First-principles data

monoclinic Mg$_{4}$NCl$_{5}$ in C2/m by r2SCAN+rVV10 → average volume per atom 18.2 Å³ per atom
rhombohedral LaPd$_{2}$Cu in R$\bar{3}$m by r2SCAN → average volume per atom 19.9 Å³ per atom
orthorhombic Hf$_{2}$IrPt in Cmcm by r2SCAN → average volume per atom 18.3 Å³ per atom
triclinic Ba$_{4}$Y$_{3}$F$_{17}$ in P1 by r2SCAN → average volume per atom 14.9 Å³ per atom
orthorhombic CaY$_{3}$Pt$_{2}$ in Pmc2$_{1}$ by r2SCAN → average volume per atom 25.4 Å³ per atom
orthorhombic SmPtGe in Pmmn by r2SCAN → average volume per atom 20.1 Å³ per atom
orthorhombic MgInTiS$_{4}$ in Imma by r2SCAN → average volume per atom 21.3 Å³ per atom
tetragonal ScMnPt$_{2}$ in I4/mmm by r2SCAN → average volume per atom 16.1 Å³ per atom